When TeSe2 (C2, #5) is calculated with rVV10 (remark: doubtful: it relaxed to a cell whose proportions differ from the given one's by over 8%), the formation energy is -0.02 eV atom⁻¹.
When ordered Rb0.5K0.5Br (R-3m, #166) is calculated with DFT-HSE06, the formation energy is -1.93 eV atom⁻¹.
We ran DFT-PBEsol on PdNi2Ge4 (R-3m, #166) and found that its formation energy is -0.32 eV atom⁻¹.
When TiMo2AlN4 (P3m1) is calculated with DFT-PBEsol, the formation energy is -0.86 eV atom⁻¹.
We ran vdW-DF3-opt2 on Nb2W3C2N3 (P3m1, #156) and found that its formation energy is -0.65 eV atom⁻¹.
We ran LAK on W3Te5S (Cm, #8) (remark: doubtful: it includes the strain energy of another functional's geometry) and found that its formation energy is -0.10 eV atom⁻¹.
When V2Ta (P-3m1, #164) is calculated with DFT (LDA), the formation energy is 0.07 eV atom⁻¹.
We ran DFT-r2SCAN on Ti3S5Se (Cm, #8) (remark: doubtful: it includes the strain energy of another functional's geometry) and found that its formation energy is -1.49 eV atom⁻¹.
We ran PBEsol+D3 on MgHgZn2Te4 (P-4m2, #115) and found that its formation energy is -0.31 eV atom⁻¹.
We ran DFT-r2SCAN on MgZnRh2N2 (P4/mmm, #123) and found that its formation energy is -0.07 eV atom⁻¹.
When RbGaTe2 (I4/mcm, #140) is calculated with DFT-PBEsol, the formation energy is -0.67 eV atom⁻¹.
We ran BLYP on CuGa3P2Te2 (P-4m2) (remark: doubtful: it includes the strain energy of another functional's geometry) and found that its formation energy is -0.31 eV atom⁻¹.
We ran rev-vdW-DF2 on ordered Sc0.8Al0.2N (Immm, #71) (remark: doubtful: it includes the strain energy of another functional's geometry) and found that its formation energy is -1.92 eV atom⁻¹.
When NbMoSi4 (C2/m, #12) is calculated with AM05 (remark: doubtful: it includes the strain energy of another functional's geometry), the formation energy is -0.63 eV atom⁻¹.
When Y3Pt2NiGa3 (P-62m, #189) is calculated with DFT-HSE06 (remark: doubtful: it includes the strain energy of another functional's geometry), the formation energy is -1.06 eV atom⁻¹.
We ran DFT-HSE06 on ScMoC2 (P63/mmc, #194) and found that its formation energy is -0.44 eV atom⁻¹.